Computed values

We ran PBEsol on Cs2Li3I5 (space group C2/m) and found that its direction-averaged hole mass m_h (harmonic mean) is 0.876 m₀, its Voigt–Reuss–Hill shear modulus is 6.07 GPa, its Hill Young's modulus E_H is 15.61 GPa, its Poisson's ratio (Voigt–Reuss–Hill average) is 0.287 and its longitudinal sound speed in the polycrystalline material is 2.224 km s⁻¹.